First-principles data

CsAu (Pm-3m), carriers: holes
functional: full matrix elements in PBEsol, on HSE06's bands
hole mobility from full matrix elements: 290 cm²/(V s)

LuHSe (P63/mmc), carriers: holes
functional: full matrix elements in PBEsol, on HSE06's bands
hole mobility from full matrix elements: 250 cm²/(V s)

ZnSe
functional: full matrix elements in PBEsol, on HSE06's bands
hole mobility from full matrix elements: 81 cm²/(V s)

B3 BeS, carriers: holes
functional: full matrix elements in PBEsol, on HSE06's bands
hole mobility from full matrix elements: 140 cm²/(V s)

antifluorite Na2Te
functional: full matrix elements in PBEsol, on HSE06's bands
hole mobility from full matrix elements: 7 cm²/(V s)

LiCoS2 (P-3m1), carriers: holes
functional: full matrix elements in PBEsol, on HSE06's bands
hole mobility from full matrix elements: 280 cm²/(V s)

NaH (Fm-3m), carriers: holes
functional: full matrix elements in PBEsol, on HSE06's bands
hole mobility from full matrix elements: 15 cm²/(V s)